mBEEF run on Tl2AgSb (Amm2) finished: calculated band gap = 0.00 eV
OFR2 run on RhCuF6 (Cm) (remark: doubtful) finished: calculated band gap = 0.00 eV
r²SCAN run on Pb2HgS3 (Immm) (remark: doubtful: the gap is so narrow that the bands may be crossed or inverted) finished: calculated band gap = 0.10 eV
HSE run on AgCu2 (Cmcm) finished: calculated band gap = 0.00 eV